Simulation summary

* hcp Sc (space group No. 194), biaxial ε_∥ = +2.25%, (101̄0) plane: DFT-r2SCAN lattice constant c 5.308 Å, density 2.913 g/cm³, mean distance to the nearest neighbour 3.276 Å, shortest distance from Sc to its first shell of neighbours 3.276 Å, longest distance from Sc to its first shell of neighbours 3.404 Å, strain normal to the (10-10) plane -1.594 %; vs expt.: unstrained Sc (P63/mmc): a = 3.31, c = 5.27 Å (293 K); unstrained Sc (hex, P63/mmc): density = 2.99 g/cm³
* alpha-PbF₂ (space group No. 62), (001) biaxial strain, ε_∥ = +3.6%, ε_⊥ = 0: PBE0@PBE calculated band gap 6.41 eV; vs expt.: unstrained PbF2 (CaF2 type, Fm-3m): band gap = 5.0 eV (approximate)
* Ga₃AsP₂O₁₂ (space group No. 5), biaxial ε_∥ = +0.8%, (100) plane: DFT-r2SCAN volume 13.3 Å³/atom
* KHF₂ (space group No. 140), uniaxial strain ε = +0.75% along [100]: PET-OMat-S+D3(BJ) (machine-learned potential) energy relative to the unstrained cell 0.091 meV/atom, uniaxial stress, positive in tension 0.290 GPa